Simulation summary

Q: What does r2SCAN+rVV10 give for Mg3/Ti(0001) (lowest form found, unreacted with the surface) (remark: this method missed its lab check; the slab's magnetism may be an artefact)?
A: The energy gain per atom on clustering of isolated adatoms (positive if clustering is favourable) is -0.07 eV, the E/atom above the bulk metal is -0.26 eV and the energy released per atom on forming the adsorbed cluster from free gas-phase atoms (positive if exothermic) is 2.07 eV.